| Crystal | Space group | System | Theory | Remark | Result |
|---|---|---|---|---|---|
| quartz-type germania | - | Al–Al defect pair (Al_Ge–Al_Ge), charge -1, spin 1/2, about C1 symmetry, nucleus: Al with 4 O at 1.72 to 1.83 Å, part of the defect, 1.83 Å from the atom with the most spin, mean of 2 alike | r²SCAN on HSE06 geometries | the isotropic part lacks core polarization | ²⁷Al isotropic hyperfine coupling constant -26.2 MHz; axial part b of the aluminum-27 hyperfine interaction (A∥ = A_iso + 2b) 1.02 MHz |
| amorphous InGaZnO4 | - | O atom (bonded to 2 In and 2 Ga; 2.80 Å from the defect) at an O vacancy with one H 4.1 Å away (charge -1; as H on metal; the missing O was bonded to 2 Ga and 1 Zn; the metals nearest to the vacant site are In at 2.0 Å, In at 2.1 Å, In at 2.4 Å, Ga at 2.8 Å and Ga at 3.5 Å) | LAK on r²SCAN geometries | such values missed their lab check; a learned potential made the glass; it may ionize in a larger cell; metals trap two of the electrons, and in HSE06 such forms are almost never as stable as charge +1 | C_Q(¹⁷O) -2.01 MHz |
| (0001)-oriented wurtzite Ga0.67Sc0.33N between short-circuited hafnium-terminated HfN(111) electrodes | - | 8 cation planes thick, ordered alloy with zigzag chains of the rarer cation, rock-salt HfN strained to fit the film, single domain, planes counted from the interface that the polarization points away from | r²SCAN+rVV10 | not checked against measurements; an interface reacted | mean cation Bader charge q_Bader in cation plane 1 0.84 e; mean cation Bader charge q_Bader in cation plane 2 1.68 e; mean cation Bader charge q_Bader in cation plane 3 1.70 e; mean cation Bader charge q_Bader in cation plane 4 1.70 e; mean cation Bader charge q_Bader in cation plane 5 1.70 e; mean cation Bader charge q_Bader in cation plane 6 1.69 e |
| molybdenum phosphide | P-6m2 | N_i diffusion, at the highest saddle for diffusion in three dimensions, N next to 1 P and 1 Mo, host P displaced off the lattice sites | r2SCAN meta-GGA | - | partial charge on nitrogen from Bader analysis -1.67 e; volume of the N atom's Bader basin 10.1 Å³ |
| amorphous InGaZnO_x (In/Ga/Zn molar ratio 3/2/1) | - | Ga atom (bonded to 5 O; 3.60 Å from the defect) at an O vacancy holding two H (charge 0; as two H on metals; the missing O was bonded to 2 In and 1 Ga; nearest metals Ga at 2.0 Å, In at 2.0 Å, In at 2.2 Å, Ga at 3.2 Å and Ga at 3.4 Å) | r2SCAN meta-GGA | such values missed their lab check; a learned potential made the glass | C_Q(⁷¹Ga) 17.6 MHz; EFG tensor asymmetry 0.74 |
| elementary step SiH2Cl2* → SiHCl2* + H* on Mo3Si(110) (Si termination) with PF3 pre-adsorbed at 3.7 per nm² | - | 1.35 nm² cell | RPBE//rev-vdW-DF2 | the layer rearranges into a higher form than its reference, and a lower one may exist; an adsorbed state may be short-lived; the reactant is unbound in this method, so this means little | activation energy from the adsorbed reactant 0.11 eV |
| In3AlAs4 | P-43m | Ca on In's site, an ordered alloy | DD-RSH-CAM | - | nearest-neighbour distance dNN of Ca (neighbour: As), charge 0 2.78 angstrom; off-centre displacement of the Ca atom at charge 0 0.34 angstrom |
| threefold-coordinated Si atom bonded to two Si and one O, close to the HfO2/Si(001) interface | - | 0.4 Å into the Si from interface 1, the upper (001) face of Si against HfO2, total charge 0, reaction: Si• + HCl → Si-Cl + H | HSE06 hybrid DFT | one path at one site in one model; the released atom ends up bonded, not free; an end point may not be fully relaxed; the path dips below its end; the products have a lower arrangement; not checked against measurements | final-state energy relative to the isolated neutral dangling bond and gas-phase HCl 0.40 eV |